First-principles data

Calculations on calcium palladium oxide (CaPd<sub>3</sub>O<sub>6</sub>) in Cmmm, orthorhombic with harmonic phonons in HSE06 (with r2SCAN's Born charges) yield a lowest zone-center optical phonon frequency (HSE06, imaginary shown as negative) of 149 cm^-1, a maximum HSE06 phonon frequency at Γ (no NAC) of 693 cm^-1, a lowest phonon frequency at cell-doubling wavevectors (HSE06, negative if imaginary) of 77 cm^-1, a largest imaginary phonon frequency (HSE06, given as negative, 0 if none) of 0 cm^-1, a maximum phonon frequency (HSE06) of 723 cm^-1 and a mean phonon wavenumber at the HSE06 level of 403 cm^-1. Calculations on Nb12WO33 in C2 with DFT-HSE06 yield a calculated band gap of 3.52 eV. Calculations on a (0 0 1)-oriented surface of scandium oxide (Sc<sub>5</sub>O<sub>6</sub>) in C2/m, monoclinic with DFT-r2SCAN yield a γ<sub>surf</sub> of 1.46 J m-2. With DFT-r2SCAN, we obtain for Al1 Cs1 S1 Se1 in Cc, monoclinic a volumetric mass density of 3.40 g cm⁻³, a formation energy ΔE<sub>cp</sub> relative to the most competing phases of 2 meV/atom and a cohesive energy of 3.91 eV/atom.